Task: estimate the r2SCAN meta-GGA result for an In atom (with a share of the trapped electrons; neighbours O at 2.22, 2.28, 2.34, 2.40 and 2.43 Å; nearest metal In at 3.03 Å; 2.95 Å from the defect) at interstitial H (charge -1; as a hydroxyl; nearest metals In at 2.6 Å, In at 2.7 Å, In at 2.9 Å, Ga at 3.1 Å and In at 3.3 Å) in low-density a-InGaZnO4 model with ρ = 5.53 g·cm⁻³ (remark: such values missed their lab check, which had only other elements; a learned potential made the glass; metals trap two of the electrons, and in HSE06 such forms are almost never as stable as charge +1).
Answer: ¹¹⁵In NQCC (C_Q) -266 MHz and EFG tensor asymmetry 0.39

Q: What does r2SCAN meta-GGA give for an In atom (bonded to 5 O; 3.35 Å from the defect) at interstitial H (charge +1; as a hydroxyl; nearest metals In at 2.5 Å, In at 2.6 Å, In at 2.7 Å, In at 2.8 Å and In at 3.0 Å) in In2O3 with an amorphous structure (remark: such values missed their lab check, which had only other elements; a learned potential made the glass)?
A: The ¹¹⁵In NQCC (C_Q) is 301 MHz and the EFG tensor asymmetry is 0.55.

Q: What does LAK on r2SCAN geometries give for an In atom (with a share of the trapped electrons; neighbours O at 2.16, 2.17 and 2.38 Å; nearest metal Zn at 2.71 Å; 5.19 Å from the defect) at interstitial H (charge -1; as a hydroxyl; nearest metals In at 2.5 Å, In at 2.7 Å, Zn at 2.8 Å, Zn at 2.8 Å and In at 2.9 Å) in non-crystalline In–Ga–Zn oxide with [In]:[Ga]:[Zn] = 2:1:1 (remark: such values missed their lab check, which had only other elements; a learned potential made the glass; the structure isn't a minimum in HSE06; metals trap two of the electrons, and in HSE06 such forms are almost never as stable as charge +1; includes a lasting rearrangement of the glass)?
A: The ¹¹⁵In NQCC (C_Q) is 389 MHz and the EFG tensor asymmetry is 0.80.